DFT (r2SCAN) gives InBiTa2O8 [P-1] (ε_biax = +0.8% in the (001) plane) a strain energy per atom of 1.272 meV per atom and an average in-plane normal stress (+ tensile, − compressive) of 1.939 GPa.
MACE-MPA-0 (machine-learned potential) predicts that MoZn5 [Cmmm] has a lowest Γ-point phonon frequency excluding acoustic modes (imaginary reported as negative) of 102.0 1/cm.
BEEF-vdW gives BaTiP2O8 [P-3m1] a mean atomic volume of 14.6 Å³ per atom.
PET-OMAD-S (machine-learned potential) gives SrPbSe2 [P4/mmm] a G_VRH of 24.08 GPa, an aggregate Young's modulus Y (VRH) of 61.53 GPa, an isotropic Poisson ratio (VRH) of 0.277, a vL (polycrystal) of 3.481 km s⁻¹, a polycrystalline transverse sound velocity of 1.932 km s⁻¹ and a Debye temperature ΘD from the average sound velocity of 208.2 K.
optB88-vdW gives Ir2CuAl6 [P-3m1] a mean atomic volume of 17.0 Å³ per atom.
DFT (PBEsol) gives ZrNiP [P-6m2] an orientation-averaged ρλ product of 10.94 10⁻¹⁶ Ω m², a resistivity–mean free path product in the basal plane of 11.87 10⁻¹⁶ Ω m², a (ρλ)_c of 9.466 10⁻¹⁶ Ω m², an isotropic Poisson ratio (VRH) of 0.265, a vL (polycrystal) of 6.896 km s⁻¹ and a polycrystalline transverse sound velocity of 3.901 km s⁻¹.
DFT (PBEsol) predicts that VPd2Ag [P4/mmm] has a Debye temperature ΘD from the average sound velocity of 345.5 K.
DFT (PBEsol) predicts that HgSn4Se5 [I4/m] has an elastic stiffness constant C33 of 128.2 GPa, an elastic stiffness constant C44 of 12.06 GPa, an isotropic Poisson ratio (VRH) of 0.346, a vL (polycrystal) of 3.446 km s⁻¹, a polycrystalline transverse sound velocity of 1.671 km s⁻¹ and a Debye temperature ΘD from the average sound velocity of 189.8 K.
DFT (PBEsol) predicts that gallium orthotantalate (GaTaO4) [F-43m] has a lowest Γ-point phonon frequency excluding acoustic modes (imaginary reported as negative) of 27.79 1/cm, a direction-averaged optical dielectric constant of 2.348, a static refractive index n(0) averaged over directions of 1.532 and an optical anisotropy Δn (ne − no) of 0.000.
TPSS gives HfVB4 [Pmmm] (SL with (m, n) = (1, 1)) a theoretical Eg of 0.00 eV.
DFT (PBEsol) predicts that Ru2CuAl [P4/mmm] has an elastic stiffness constant C13 of 196.9 GPa, an elastic stiffness constant C33 of 301.4 GPa, an elastic stiffness constant C44 of 173.2 GPa, an isotropic Poisson ratio (VRH) of 0.297, a vL (polycrystal) of 6.310 km s⁻¹ and a polycrystalline transverse sound velocity of 3.389 km s⁻¹.
DFT (r2SCAN) gives Y2InSe [R-3m] a mean atomic volume of 26.6 Å³ per atom.
DFT (PBEsol) gives BaMgAl [I4/mmm] (+2% uniaxial strain along [110], other dimensions held) a density of states within about 0.2 eV of the Fermi energy of 0.707 states/eV per atom, a strain energy per atom of 1.975 meV per atom and a σ_uniaxial (tensile > 0) of 1.017 GPa.
TASK predicts that elemental silver (Ag) [Fm-3m] (uniaxially strained by -2% along [110]) has a density of states within about 0.2 eV of the Fermi energy of 0.240 states/eV per atom, an average vF of 15.77 10⁵ m/s, a Drude ħω_p (rms average over x, y and z) of 9.689 eV and an orientation-averaged ρλ product of 8.492 10⁻¹⁶ Ω m². In experiments on unstrained Ag (Fm-3m), the plasma energy is 9.01 eV.
MACE-MPA-0 (machine-learned potential) predicts that V2MoAu [P4/nmm] has a lowest Γ-point phonon frequency excluding acoustic modes (imaginary reported as negative) of 55.72 1/cm.
DFT (PBEsol) gives Ga4As3P [P-43m] a formation energy of -0.33 eV per atom.